formula & system & method & remark & average Al nearest-neighbor distance [Å] & Al off-center displacement [Å] & average first-nearest-neighbor (1NN) distance at the host site prior to substitution [Å] \\
\hline
Al-doped InAs (F-43m, 5.6×10²⁰ cm⁻³, 3.12% of In sites substituted) & periodic array of neutral dopants, at the undoped r2SCAN+rVV10 lattice, site symmetry -43m & r2SCAN & not checked against measurements & 2.486 & 0.00 & 2.634 \\